DFT results

formula	space group	theory	result
cubic LaYAl₄	F4̄3m	r2SCAN, Reuss's bound at 300 K	bulk modulus in the Reuss approximation at T = 300 K from the r2SCAN meta-GGA 73.1 GPa
trigonal ordered ScMg₀.₅Zn₁.₅	P3̄m1	r²SCAN	volume per atom 18 Å^3/atom
double perovskite La₂MgPtO₆	-	AMSET without the carriers' screening of phonons (r2SCAN's bands fitted to HSE06's, with spin-orbit coupling)	ratio of POP to total scattering rate for electrons in the pristine crystal at T = 900 K 95 %; n-type power factor anisotropy at 900 K (AMSET, best-axis peak over worst-axis value at the same doping) 1.7; AMSET power factor at 900 K and optimal electron doping along the most favourable axis 3.2 μW/(cm K²); electron conductivity σ_n at 900 K (10¹⁹ electrons/cm³, AMSET) 1 S/cm; electron mobility at n = 10¹⁹ cm⁻³ and 900 K (AMSET) 1 cm²/(V s)
LiV(HPO4)(PO4)	Pc	r2SCAN+U	computed E_g 1.2 eV